Simulation summary

HSE06 run on LiAuCa in Imm2 finished: lowest Γ-point phonon frequency excluding acoustic modes (imaginary reported as negative) = 51.77 cm⁻¹
HSE06 run on Y2BaO4 in Fd-3m finished: calculated bandgap energy = 4.82 eV
PET-OMAD-S (machine-learned potential) run on Si3Ge11 in R3m finished: V/N = 22.1 Å³ per atom
LDA run on ordered Mg0.75Zn0.25Se0.5Te0.5 in Amm2 finished: CBM effective mass = 0.14 m₀
WC run on NbHfAlO6 in P-31c (remark: doubtful: it includes the strain energy of another functional's geometry) finished: formation enthalpy = -2.92 eV/atom
PET-OMat-S (machine-learned potential) run on ordered Cs0.5Rb1.5Te in P-4m2 finished: lowest Γ-point phonon frequency excluding acoustic modes (imaginary reported as negative) = 38.96 cm⁻¹
WC run on RhIrSr in Imma finished: electronic density of states near the Fermi level (within about 0.2 eV) = 1.046 states/eV per atom
rVV10 run on TaZrSe2Te2 in P3m1, at the lattice parameters of ZrPtSe2Te2 finished: electronic density of states near the Fermi level (within about 0.2 eV) = 0.620 states/eV per atom